{"compound": "monoclinic hafnium oxide", "system": "Ag_Hf defect, total magnetic moment 0 μB for q = -1 and 1 μB for q = -2", "method": "HSE06", "(-/2-) double acceptor level above the valence band [eV]": 2.11, "(-/2-) double acceptor level below the conduction band [eV]": 3.61}
{"compound": "3C-silicon carbide", "space_group": "No. 216", "system": "Pt_Si defect", "method": "HSE06", "remark": "spin-orbit coupling matters here, and is left out; less sure for a partly filled d or f shell", "(2+/+) double donor level above the valence band [eV]": 0.72, "(2+/+) double donor level below the conduction band [eV]": 1.51, "(+/0) donor level above the valence band [eV]": 1.22, "(+/0) donor level below the conduction band [eV]": 1.01, "(0/-) acceptor level above the valence band [eV]": 1.72, "(0/-) acceptor level below the conduction band [eV]": 0.50}